DFT results

OH-terminated amorphous HfO2 (6.7 OH nm⁻²), reaction O-[C4H12NSi]* + Hf(MeCp)2Me2 → O-Hf(MeCp)2Me* + [C4H12NSi]Me (Hf(MeCp)2Me2 = dimethylbis(methylcyclopentadienyl)hafnium) at a full inhibitor layer of bis(dimethylamino)dimethylsilane (bound by SiMe2(NMe2)2 + H* → SiC4H12N* + C2H7N; 1.7 per nm²), less one molecule per cell,, 1.19 nm² surface unit cell; HSE06-D3(BJ)//r2SCAN+rVV10 (remark: not checked against measurements; one patch of a glass that a learned potential made; other bonds change too); reaction energy (from the separated reactants to the adsorbed products): -1.64 eV; reaction energy (from the separated reactants to the separated products): -0.24 eV
the reaction CO2* → CO* + O* on Rh(111) precovered with 9.9 O per nm², 1.01 nm² cell; optB88-vdW//rev-vdW-DF2 (remark: not checked against measurements; the layer rearranges into a higher form than its reference, and a lower one may exist; the search may have missed a lower arrangement of the layer); reaction energy (each species adsorbed separately): 1.46 eV
dissociation of adsorbed AlBr2I into adsorbed AlBr2 and an adsorbed I atom on Al-terminated γ-TiAl(110); rev-vdW-DF2 (remark: this method puts whole depositions too far uphill); reaction energy (each species adsorbed separately): -0.02 eV
SiHF3* → SiHF2* + F* on Ru/Si-terminated RuSi(110) with the CsCl structure; RPBE//rev-vdW-DF2 (remark: not checked against measurements; a pose with a barely broken bond is lower); reaction energy (each species adsorbed separately): -0.23 eV
amorphous Al2O3 with 7.2 OH per nm², reaction [C2H3O2]* + MoCl5 → Cl* + [C2H3O2]MoCl4* at a full inhibitor layer of acetic acid (bound by AcOH + OH* → C2H3O2* + H2O; 5.4 per nm²), 1.11 nm² cell; optB88-vdW//r2SCAN+rVV10 (remark: not checked against measurements; one patch of a glass that a learned potential made; other bonds change too; the reference layer relaxed to a lower form; the slab has a lower form); reaction energy (from the separated reactants to the adsorbed products): -0.25 eV
the reaction CH2C(C)C(C)CHCHCC* → CH2C(C)C(C)CHCHC* + C* on Ru(0001); r2SCAN+rVV10//rev-vdW-DF2 (remark: not checked against measurements); reaction energy (each species adsorbed separately): -0.74 eV
reaction Ti(CH3NCH2)* → Ti* + CH3NCH2* on Si-terminated C49-TiSi2(021) (axes a < c < b); rev-vdW-DF2 (remark: this method puts whole depositions too far uphill); reaction energy (each species adsorbed separately): 0.40 eV
bare TiN(100), reaction InMe3 → C3H8In* + H* (by C-H scission, on the surface's metal atoms; InMe3 = trimethylindium), 1.16 nm² cell; rev-vdW-DF2//r2SCAN+rVV10 (remark: not checked against measurements); reaction energy (from the separated reactants to the adsorbed products): -0.01 eV
reaction Ir(CH3C(O)CC(CH3)O)(acac)2* → Ir(acac)2* + CH3C(O)CC(CH3)O* on Ir(111), acac: acetylacetonate; RPBE//rev-vdW-DF2 (remark: this method puts whole depositions too far uphill); reaction energy (each species adsorbed separately): -1.00 eV
CH3NCH(ads) → CH2NCH(ads) + H(ads) on Si-terminated CoSi2(111); optB88-vdW//rev-vdW-DF2 (remark: not checked against measurements); reaction energy (each species adsorbed separately): 0.73 eV
*CH3NH → *CH3N + *H over Mo(111); rev-vdW-DF2 (remark: not checked against measurements); reaction energy (each species adsorbed separately): -0.31 eV
methylated amorphous SiO2 (a model of SiOCH), with 2.8 Si-CH3 and 1.4 OH per nm², carrying the product of O-H* + Ru(PhEt)(Et-chd) → O-Ru(PhEt)(Et-chd·H)*, reaction Ru(PhEt)(Et-chd·H)* + H2 → Ru(Et-chd·H)(H2)* + PhEt (with further changes of bonds), 1.45 nm² surface unit cell; optB88-vdW//r2SCAN+rVV10 (remark: not checked against measurements; a structure isn't fully relaxed; one patch of a glass that a learned potential made; other bonds change too; the slab may have a lower form); reaction energy (from the separated reactants to the adsorbed products): -0.16 eV; reaction energy (from the separated reactants to the separated products): 0.53 eV; desorption energy of the gaseous product: 0.70 eV
the reaction Ir(Me-amd)(CO)2* → Ir(Me-amd)(CO)* + CO* on Si-terminated IrSi(011) (axes b < a < c), Me-amd: N,N'-dimethylacetamidinate; rev-vdW-DF2 (remark: this method puts whole depositions too far uphill); reaction energy (each species adsorbed separately): -0.31 eV
dissociation of cyclo[CH(SiCl2)CHCHCHCH]* into cyclo[CH(SiCl)CHCHCHCH]* and Cl* on the Ni-terminated (100) slab of δ-Ni2Si (b < a < c); r2SCAN+rVV10//rev-vdW-DF2 (remark: not checked against measurements); reaction energy (each species adsorbed separately): -0.13 eV
H-passivated Si(001)-(2×1) with −1.5% biaxial in-plane strain, reaction H* + H* → H2(g) (recombinative desorption) at the two atoms of one dimer (Si-H and Si-H), surface cell area 2.29 nm²; ωB97M-V//r2SCAN+rVV10 with a CCSD(T) cluster correction (remark: not checked against measurements); reaction energy (to the separated products): 2.28 eV; reaction energy (to the adsorbed products, before desorption): 2.22 eV; desorption energy of the gaseous product: 0.06 eV
the reaction RuF* → Ru* + F* on Al-terminated RuAl(100); RPBE//rev-vdW-DF2 (remark: this method puts whole depositions too far uphill); reaction energy (each species adsorbed separately): -0.73 eV
surface dissociation step SiHCH2CHCH2* + * → SiCH2CHCH2* + H* on Co/Si-terminated CoSi(100); RPBE//rev-vdW-DF2 (remark: not checked against measurements); reaction energy (each species adsorbed separately): 0.22 eV
the reaction SiOC(CH3)(CHC(CH3)(O))* → acac* + Si* on Ni/Si-terminated NiSi(111), acac: acetylacetonate; rev-vdW-DF2 (remark: not checked against measurements; the surface itself rearranges); reaction energy (each species adsorbed separately): -0.62 eV
elementary step *CuO → *Cu + *O on Cu(111); optB88-vdW//rev-vdW-DF2 (remark: this method puts whole depositions too far uphill); reaction energy (each species adsorbed separately): -0.12 eV
Si30C10O55H30 model of organosilicate glass (SiCOH) with a methyl-to-silicon ratio of 1:3, reaction Si-CH3 + HCl → Si-Cl + CH4 of one molecule with one Si-CH3 bond, lowest-lying among such bonds considered; r2SCAN+rVV10 (remark: this method missed its lab check on reaction energies; the glass is a bond-switching model); reaction energy (from the free gas and the empty glass, with the by-product removed to the gas, negative if favourable): -1.03 eV
OH-terminated amorphous TiO2 (4.1 OH nm⁻²), reaction [C5H6N]* + Ru(tmm)(CO)3 → [C5H6N]Ru(tmm)(CO)2* + CO (Ru(tmm)(CO)3 = tricarbonyl(trimethylenemethane)ruthenium) at a full inhibitor layer of pyridine (bound by pyridine + H* → C5H6N*; 1.4 per nm²), less one molecule per cell,, 1.46 nm² surface unit cell; optB88-vdW//r2SCAN+rVV10 (remark: not checked against measurements; a product has no bond to the surface, and might desorb; one patch of a glass that a learned potential made); reaction energy (from the separated reactants to the adsorbed products): 0.96 eV; reaction energy (from the separated reactants to the separated products): 1.27 eV
reaction Al(CH3CH(CH2)CH3)(iPr-amd)* → Al(CH3CH(CH2)CH3)* + iPr-amd* on Al/Ni-terminated NiAl(110), iPr-amd: N,N'-diisopropylacetamidinate; rev-vdW-DF2 (remark: this method puts whole depositions too far uphill); reaction energy (each species adsorbed separately): 0.46 eV
bond scission in CH3CH2CH2* yielding CH3CHCH2* + H* on hexagonal MoSi2(10-11) terminated by Si atoms; rev-vdW-DF2 (remark: not checked against measurements); reaction energy (each species adsorbed separately): -0.17 eV
the reaction BC* → B* + C* on Si-terminated PtSi(011) (axes b < a < c); RPBE//rev-vdW-DF2 (remark: not checked against measurements; the surface itself rearranges); reaction energy (each species adsorbed separately): 1.23 eV